{"compound": "Mo/N-terminated β-Mo2N(001) with adsorbed MoI2", "method": "rev-vdW-DF2", "remark": "the program warned about an electronic state", "shortest Mo-N distance (adsorbate Mo, surface N) [Å]": 2.06, "nearest-neighbor distance from adsorbate Mo to surface Mo [Å]": 2.24, "shortest I-Mo distance (adsorbate I, surface Mo) [Å]": 2.89, "longest Mo–I bond in the adsorbed species [Å]": 2.81}